Calculated properties

[PBEsol on r²SCAN geometries] cubic gold (Fm-3m, No. 225), bismuth impurity atoms dissolved (remark: the same calculation in r2SCAN missed its lab check on differences between solutes): equilibrium activation energy of diffusion by vacancies, from its most stable site = 1.04 eV